YHSe (P-6m2) was studied in r²SCAN, where its mean LO phonon frequency ω_LO equals 51 meV. BaLaAuSe2S (Cmcm) was studied in r2SCAN and r2SCAN+rVV10, where its high-frequency dielectric constant ε_∞ equals 7.05, its index of refraction (n) equals 2.66, its birefringence δ equals 0.163, its reflectance in the transparent region below the gap equals 0.205, its clamped-ion polarisability equals 25.9 Å³ per formula unit and its highest polar longitudinal optical phonon frequency equals 261 1/cm. Within r2SCAN + spin-orbit coupling, electrons in CaZn7O8 (P3m1) is found to have a S (300 K, doping 1e+18 cm⁻³) of -307 μV/K, a S (300 K, doping 1e+19 cm⁻³) of -131 μV/K and a S (300 K, doping 1e+20 cm⁻³) of -36 μV/K. SrV10O15 (Cmce) was studied in r2SCAN+U, where its E_above_hull equals 0.0 meV per atom and its density equals 5.00 g/cc.